{"formula": "Eu2PI", "sg": "R-3m", "xc": "r2SCAN+rVV10", "remark": "the magnetic order is undecided", "total magnetic moment per atom [Bohr magnetons per atom]": 3.50}
{"formula": "CsMn4N3", "sg": "P4/mmm", "xc": "r2SCAN meta-GGA", "atomic volume [Å³/atom]": 15.1}
{"formula": "TlOsOBr4", "sg": "C2/m", "xc": "vdW-DF3-opt2", "energy cost of exfoliation per unit area (ΔE_exf) [meV Å⁻²]": 20.2, "IP of the freestanding monolayer [eV]": 6.14, "net magnetic moment per unit area of a freestanding monolayer [μB per nm²]": 0, "calculated bandgap difference ΔEg (isolated layer minus bulk crystal) [eV]": 0.00, "work function difference ΔΦ between the two faces of a free-standing layer [eV]": 0.00}
{"formula": "vanadium ferrite (Fe2VO4)", "sg": "P2/m", "xc": "r2SCAN meta-GGA", "theoretical density [g cm⁻³]": 5.28, "formation energy with respect to competing phases [meV/atom]": 161, "cohesive energy Ec [eV atom⁻¹]": 5.44, "N(EF) [per eV per atom]": 0.34}
{"formula": "Cs2BeMn2Se4", "sg": "P42/nnm", "xc": "r2SCAN meta-GGA", "theoretical density [g cm⁻³]": 4.46, "formation energy with respect to competing phases [meV/atom]": 27, "cohesive energy Ec [eV atom⁻¹]": 3.59}
{"formula": "VWC2", "sg": "R3m", "xc": "r2SCAN meta-GGA", "remark": "the magnetic order is undecided", "highest magnetic moment on any atom [μB]": 0.31, "net magnetization [T]": 0.03, "modulus of the electron spin polarization P(EF) [%]": 23, "energy by which FM order is favored over the best competing order [meV per magnetic atom]": 0.0}
{"formula": "BaTcO3", "sg": "Pm-3m", "xc": "r2SCAN meta-GGA", "formation energy from the elements [eV atom⁻¹]": -2.41}
{"formula": "CoBe4Si", "sg": "F-43m", "xc": "anisotropic Eliashberg theory in PBEsol", "Tc obtained by solving the anisotropic Eliashberg equations [K]": 0.7}
{"formula": "RbAg3Cd(CN)6", "sg": "P312", "xc": "r2SCAN+U ΔSCF, scaled to measurement", "estimated lowest Eu²⁺ 4f→5d absorption energy [eV]": 2.97}
{"formula": "Y2Hf4O5N4", "sg": "C2/m", "xc": "r2SCAN+rVV10", "atomic volume [Å³/atom]": 12.4}
{"formula": "potassium beryllium phosphate (KBePO4)", "sg": "Pna21", "xc": "r2SCAN meta-GGA", "theoretical density [g cm⁻³]": 2.72, "formation energy with respect to competing phases [meV/atom]": -85, "cohesive energy Ec [eV atom⁻¹]": 5.47}
{"formula": "K4AuTlSn3", "sg": "P1", "xc": "r2SCAN meta-GGA", "total magnetic moment per atom [Bohr magnetons per atom]": 0.00}
{"formula": "iron tetrafluoride (FeF4)", "sg": "P1", "xc": "r2SCAN+U", "atomic volume [Å³/atom]": 12.5}
{"formula": "NaEuO2", "sg": "R-3m", "xc": "DFT (PBEsol)", "Hubbard-I f-to-conduction-band excitation energy [eV]": 7.5}
{"formula": "BiHg3Te4Br", "sg": "P63mc", "xc": "r2SCAN+D4", "formation energy from the elements [eV atom⁻¹]": -0.26}
{"formula": "Cu3MgBr5", "sg": "Cm", "xc": "r2SCAN+rVV10", "atomic volume [Å³/atom]": 24.8}
{"formula": "LiRaSF", "sg": "P4/nmm", "xc": "HSE06 hybrid DFT", "calculated direct band gap [eV]": 4.73, "theoretical density [g cm⁻³]": 5.58, "formation energy with respect to competing phases [meV/atom]": 42}
{"formula": "Na2LiGe", "sg": "F-43m", "xc": "r2SCAN meta-GGA", "formation energy from the elements [eV atom⁻¹]": -0.10}
{"formula": "K2CoVO4(OH)", "sg": "Ama2", "xc": "r2SCAN+U", "highest magnetic moment on any atom [μB]": 2.46, "net magnetization [T]": 0.00, "energy by which FM order is favored over the best competing order [meV per magnetic atom]": -10}
{"formula": "Li2HgSc2Te5", "sg": "R3m", "xc": "r2SCAN+rVV10", "theoretical density [g cm⁻³]": 5.29, "cohesive energy Ec [eV atom⁻¹]": 3.57}
{"formula": "MnFeO(AsO4)", "sg": "C2/c", "xc": "r2SCAN meta-GGA", "theoretical density [g cm⁻³]": 4.52, "formation energy with respect to competing phases [meV/atom]": 64, "cohesive energy Ec [eV atom⁻¹]": 4.73, "N(EF) [per eV per atom]": 0.03}
{"formula": "NaMnF4", "sg": "C2/m", "xc": "HSE06 hybrid DFT", "calculated direct band gap [eV]": 4.45, "theoretical density [g cm⁻³]": 3.21}
{"formula": "cesium hexafluorophosphate (CsPF6)", "sg": "R-3m", "xc": "r2SCAN+rVV10", "total magnetic moment per atom [Bohr magnetons per atom]": 0.00}
{"formula": "Sc4ZnGa", "sg": "P4mm", "xc": "r2SCAN meta-GGA", "calculated electronic band gap [eV]": 0.00}